crystal; symmetry; method; result; experiment
monoclinic MgCd4HgSe4S2; No. 8; SevenNet-0 (machine-learned potential); "isotropic aggregate VS 1.662 km/s; ΘD (elastic) 182.7 K"; -
FeB-type TiSi; Pnma; RPBE; theoretical electronic band gap 0.00 eV; band gap = 0 eV (metallic, no gap)